Task: estimate the r2SCAN+rVV10 result for fluorinated wurtzite-type ZnO(0001) terminated by 5.6 bridge-bonded F per nm², following 1:2 O-to-F exchange of 0.9 O per nm² (periodic surface cell, 1.08 nm² in area) (remark: a rebuilt layer, which a real surface needn't reach; the polar slab has an unscreened field).
Answer: vacuum-referenced VBM of the slab's upper half -7.00 eV and LUMO level of the upper half of the slab relative to vacuum -5.36 eV

Task: estimate the r2SCAN+rVV10 result for a β-Si3N4(10-10) slab, initially unpassivated, carrying adsorbed chlorine at an areal density of 13.6 atoms/nm² (periodic surface cell, 1.32 nm² in area) (remark: a rebuilt layer, which a real surface needn't reach).
Answer: vacuum-referenced VBM of the slab's upper half -5.47 eV and LUMO level of the upper half of the slab relative to vacuum -4.95 eV

Q: What does HSE06//r2SCAN+rVV10 give for HF-covered hydroxylated anatase TiO2(001) (terminal OH density 4.7 nm⁻², HF coverage 0.8 nm⁻²) (periodic surface cell, 1.28 nm² in area) (remark: a rebuilt layer, which a real surface needn't reach)?
A: The vacuum-referenced VBM of the slab's upper half is -8.61 eV and the LUMO level of the upper half of the slab relative to vacuum is -4.63 eV.

Q: What does r2SCAN+rVV10 give for an α-quartz SiO2(0001) slab with 1.4 HBr adsorbed per nm² of its initially bare, Si–O–Si-bridged face (periodic surface cell, 1.44 nm² in area) (remark: a rebuilt layer, which a real surface needn't reach)?
A: The vacuum-referenced VBM of the slab's upper half is -8.07 eV and the LUMO level of the upper half of the slab relative to vacuum is -2.03 eV.

Q: What does HSE06//r2SCAN+rVV10 give for initially bare InP(110), after adsorbing 10.9 F per nm² (1.47 nm² cell) (remark: a rebuilt layer, which a real surface needn't reach; r2SCAN+rVV10 missed its lab check on level shifts)?
A: The vacuum-referenced VBM of the slab's upper half is -6.91 eV and the LUMO level of the upper half of the slab relative to vacuum is -4.62 eV.

Task: estimate the r2SCAN+rVV10 result for hydroxylated rutile SnO2(110), with 4.7 terminal OH and 4.7 bridging OH per nm², after adsorbing 3.1 HF per nm² (periodic surface cell, 1.29 nm² in area) (remark: sensitive to the slab's thickness).
Answer: vacuum-referenced VBM of the slab's upper half -7.35 eV and LUMO level of the upper half of the slab relative to vacuum -5.10 eV

Task: estimate the r2SCAN+rVV10 result for In2O3(111) (bixbyite phase, hydroxylated, 3.4 μ-OH/nm²) + 1.1 adsorbed HCl/nm² (periodic surface cell, 1.78 nm² in area) (remark: a rebuilt layer, which a real surface needn't reach).
Answer: vacuum-referenced VBM of the slab's upper half -6.53 eV and LUMO level of the upper half of the slab relative to vacuum -4.64 eV

Q: What does r2SCAN+rVV10 give for Si0.5Ge0.5(100)-(2×1) with one H per dimer atom, after substituting F for 1.6 H per nm² (periodic surface cell, 1.23 nm² in area) (remark: one random arrangement of the alloy; this method missed its lab check on level shifts)?
A: The vacuum-referenced VBM of the slab's upper half is -5.37 eV and the LUMO level of the upper half of the slab relative to vacuum is -3.97 eV.